DFT results

r2SCAN on r2SCAN+rVV10 geometries run on hydroxylated monoclinic ZrO2(-111), with 4.5 bridging OH per nm², Cl atom (in Cl3Si; bonded to Si, and to Zr of the surface; one of 2 alike) of the adsorbed product of the step O-H* + SiCl4 → O-SiCl3* + HCl, coverage 0.75 per nm² (remark: the product may have lower forms) finished: ground-state q_Bader(Cl) = -0.75 e, Cl Bader charge (core-hole state, incl. hole charge) = -0.01 e, gain in QTAIM electron population of the adsorbate due to the core hole (exaggerates the charge transfer) = 0.16, initial-state Cl 2p3/2 CLS range over like atoms (max − min) = 0.10 eV
r2SCAN on r2SCAN+rVV10 geometries run on bare (110) face of NiAl, Cl atom (bonded to Si; one of 2 alike) of intact adsorbed SiH2Cl2, adsorbed at an areal density of 1.08/nm² (remark: partly dissociated, with a bond stretched by over 18%) finished: ground-state q_Bader(Cl) = -0.75 e, Cl Bader charge (core-hole state, incl. hole charge) = -0.07 e, gain in QTAIM electron population of the adsorbate due to the core hole (exaggerates the charge transfer) = 0.67
r2SCAN on r2SCAN+rVV10 geometries run on bare Cu(111) surface, Cl atom (in C3H7Cl2Si; bonded to Si) of reacted Si(nPr)Cl3 (split into C3H7Cl2Si (on Cu) and Cl (on Cu)), adsorbed at an areal density of 1.14/nm² (remark: other products may be lower) finished: ground-state q_Bader(Cl) = -0.74 e, Cl Bader charge (core-hole state, incl. hole charge) = -0.07 e, gain in QTAIM electron population of the adsorbate due to the core hole (exaggerates the charge transfer) = 0.60
r2SCAN on r2SCAN+rVV10 geometries run on bare a-InGaZnO₄ surface, Cl atom (bonded to Ti, and to Ga of the surface) of intact adsorbed TiCl4, adsorbed at an areal density of 0.86/nm² (remark: one small patch, and a learned potential made the glass) finished: ground-state q_Bader(Cl) = -0.56 e, Cl Bader charge (core-hole state, incl. hole charge) = 0.06 e, gain in QTAIM electron population of the adsorbate due to the core hole (exaggerates the charge transfer) = 0.23
r2SCAN on r2SCAN+rVV10 geometries run on clean C54-TiSi₂(001) slab, Cl atom (bonded to Si; Cl-Si 2.05 Å; one of 2 alike) of intact adsorbed Si2Cl6, adsorbed at an areal density of 0.64/nm² (remark: the thin slab distorts; the surface is metastable, as it has a lower form; partly dissociated, with a bond stretched by over 18%; at best metastable, as a reacted form is lower; a bond of the surface opens; a charge-transfer final state, so the main line may lie higher) finished: Cl Bader charge (core-hole state, incl. hole charge) = -0.05 e, gain in QTAIM electron population of the adsorbate due to the core hole (exaggerates the charge transfer) = 0.68
r2SCAN on r2SCAN+rVV10 geometries run on hydroxylated m-HfO₂(1̄11) slab with 2.3 singly coordinated and 2.3 bridge-bonded OH groups per nm² of surface, Cl atom (bonded to Hf; one of 2 alike) of intact adsorbed HfCl4, adsorbed at an areal density of 0.76/nm² (remark: partly dissociated, with a bond stretched by over 18%; at best metastable, as a reacted form is lower; a bond of the surface opens) finished: ground-state q_Bader(Cl) = -0.62 e, Cl Bader charge (core-hole state, incl. hole charge) = 0.08 e, gain in QTAIM electron population of the adsorbate due to the core hole (exaggerates the charge transfer) = 0.17
r2SCAN run on excess chlorine atom in a-WN, in one cell, at the most stable site, with nearby atoms W 2.43, W 2.58, N 2.79 Å away (remark: a most stable site has a host atom moved to another place, and a lower one may have been missed; a learned potential made the glass) finished: Bader effective charge of Cl = -0.60 e, approximate volume change per added Cl atom = 31.8 Å^3, maximum host-atom displacement (W atom) = 1.98 angstrom
r2SCAN on r2SCAN+rVV10 geometries run on hydroxylated wurtzite ZnO(0001) surface with 5.6 OH per nm² in bridge sites, Cl atom (in ClMoO2; bonded to Mo, and to Zn of the surface) of the adsorbed product of the step O-H* + MoO2Cl2 → O-MoO2Cl* + HCl, adsorbed at an areal density of 0.92/nm² (remark: the slab has an unscreened polarization field; the product may have lower forms) finished: ground-state q_Bader(Cl) = -0.66 e, Cl Bader charge (core-hole state, incl. hole charge) = 0.03 e, gain in QTAIM electron population of the adsorbate due to the core hole (exaggerates the charge transfer) = 0.27
r2SCAN on r2SCAN+rVV10 geometries run on bare Co(0001), Cl atom (bonded to Mo, and to 3 Co of the surface; one of 2 alike) of intact adsorbed MoCl5, coverage 1.19 per nm² (remark: at best metastable, as a reacted form is lower) finished: ground-state q_Bader(Cl) = -0.55 e, Cl Bader charge (core-hole state, incl. hole charge) = -0.05 e, gain in QTAIM electron population of the adsorbate due to the core hole (exaggerates the charge transfer) = 0.63, initial-state Cl 2p3/2 CLS range over like atoms (max − min) = 0.09 eV
r2SCAN on r2SCAN+rVV10 geometries run on bare Mo(110) surface, Cl atom (bonded to Si) of intact adsorbed Si(nPr)Cl3, adsorbed at an areal density of 0.89/nm² (remark: at best metastable, as a reacted form is lower) finished: ground-state q_Bader(Cl) = -0.74 e
r2SCAN on r2SCAN+rVV10 geometries run on gaseous dichlorodimethylsilane (SiMe2Cl2), Cl atom (bonded to Si; one of 2 alike), molecule in isolation finished: ground-state q_Bader(Cl) = -0.77 e, Cl Bader charge (core-hole state, incl. hole charge) = 0.03 e
r2SCAN on r2SCAN+rVV10 geometries run on bare GaAs(110), Cl atom (in ClMoO2; bonded to Mo) of the adsorbed product of the step MoO2Cl2 → MoO2Cl* + Cl*, coverage 0.74 per nm² (remark: the product may have lower forms) finished: ground-state q_Bader(Cl) = -0.45 e